First-principles data

Formula & Symmetry & System & Theory & Remark & Result \\
\hline
OsTi7Al16O40 & No. 25 & - & HSE06 & - & calculated band gap with SOC 2.04 eV; density 4.08 g/cm³; energy relative to competing phases 36 meV/atom \\
Rh5Tl2O10 & No. 11 & - & r2SCAN & - & cell volume per atom 15.2 Å³ per atom \\
Nb6AlMgLiO11 & No. 11 & (201) surface plane & r2SCAN & - & surface formation energy 1.62 J m⁻² \\
AlWC2 & No. 194 & - & r2SCAN & - & formation energy from the elements 0.09 eV/atom \\
W2O7 & R3 & - & r2SCAN & the magnetic order is undecided & net magnetization 0.11 μB/atom \\
PaLi2Br6 & No. 162 & - & r²SCAN+rVV10 & the magnetic order is undecided & net magnetization 0.11 μB/atom \\
CaSrO2 & No. 122 & - & r2SCAN & - & formation energy from the elements -2.87 eV/atom \\
Ni12TaTi3 & No. 229 & - & r2SCAN & - & cell volume per atom 11.6 Å³ per atom \\